- BaZnSe2 (P42/m): GGA-PBEsol ΔH_f -1.27 eV/atom
- NaAgIn2Te4(100) slab (I-42m), 16.0 Å film: r²SCAN E_surf 0.52 J m-2
- rock-salt ZnO (Fm-3m), neutral Zn vacancy, 32-atom cell: mBJ total spin magnetic moment of the cell 2 μ_B, maximum site-projected spin moment 0.174 μ_B
- Hf6In5Sb (Cmmm), (010) surface, 6.6 Å film: r²SCAN E_surf 1.35 J m-2
- Ir2Al3 (P-3m1), neutral native Ir interstitial, 45-atom cell: r²SCAN largest displacement of a host atom 0.117 Å
- InAu3 (Fm-3m): RPA@r2SCAN (remark: doubtful: the cell and its end members may not have kept one structure) mixing enthalpy (reference states: Au and In, both in space group Im-3m) -148.4 meV atom⁻¹
- YPdGa(001) slab (Pnma), 15.0 Å film: r²SCAN calculated band gap 0.00 eV
- Y3Cu2(100) slab (Cmmm), 6.6 Å film: MS0 electron work function 3.06 eV
- CrTiCN (P-1), neutral C-on-N antisite, 32-atom cell: r2SCAN-L (remark: doubtful: the result may owe much to the strain of another method's geometry) DOS near E_F (about ±0.4 eV) 0.335 states/eV per atom, spin polarisation in the vicinity of the Fermi level 1.20 %, total spin magnetic moment of the cell 0.914 μ_B
- CaBiSbO4 (Cm): GGA-PBEsol density ρ 6.270 g cm⁻³, nearest-neighbor distance averaged over all atoms 2.142 Å, unit-cell parameter a 11.10 Å, unit cell dimension b 3.498 Å, cell parameter along the c axis 6.480 Å, cell angle beta (conventional cell) 113.8 deg
- ReFeP, (010) film, about 8 Å thick, with Co for the outermost Fe: HSE calculated band gap 0.00 eV
- Sc2CuGa2(100) slab (P4/mbm), 6.4 Å film: GGA-PBEsol electron work function 3.44 eV
- SrZn2 (P6/mmm), In-on-Zn substitution, 1 in 24: HSE12 DOS near E_F (about ±0.4 eV) 0.565 states/eV per atom
- VCo3Ni2 (C2/m): r²SCAN (remark: doubtful) mean bond length at the Ni site for 12-fold coordination 2.495 Å, mean bond length at the Co site for 12-fold coordination 2.498 Å
- CoNi4 (I4/m): GGA-PBEsol B_0 233 GPa
- Al (R-3m), (10-11) surface, 12.2 Å film: HISS (remark: doubtful: it includes the strain energy of another functional's geometry) E_surf 0.90 J m-2 [experiment: Al (Fm-3m): mean surface energy 1.14 J/m² (at 23-32% of melting temperature, possibly oxidized surface, void annealing)]
- Ni5Al3 (Cmmm): DFT-LDA (remark: doubtful: it includes the strain energy of another functional's geometry) ΔH_f -0.59 eV/atom
- Ge7Si2C3 (Cm): r²SCAN unit-cell parameter a 11.92 Å, unit cell dimension b 3.582 Å, cell parameter along the c axis 10.23 Å
- MgRuIn2(110) slab (Cmcm), 9.7 Å film: HSE12s electron work function 3.63 eV
- KPbF2Br (C2/c), Ba-on-K substitution, 1 in 6: r2SCAN+rVV10 substitutional energy -0.25 eV
- VCrFeSi (F-43m), neutral vanadium-on-Fe antisite defect, 32-atom cell: MS-B86bl (remark: doubtful) total spin magnetic moment of the cell 5.01 μ_B
- Ag2Al(100) slab (P4/nmm), 10.0 Å film: r2SCAN+rVV10 (remark: doubtful) DOS near E_F (about ±0.2 eV) 0.332 states/eV per atom
- CoPt3Ni3, thin (010)-oriented layer, about 7 Å thick (on the ordered crystal's own axes): HSE calculated band gap 0.00 eV
- Sc3Ru3Ge2Si (P-62m), neutral Ru vacancy, 27-atom cell, from the pure elements: HSE (remark: doubtful: it includes the strain energy of another functional's geometry) formation energy E_f 3.10 eV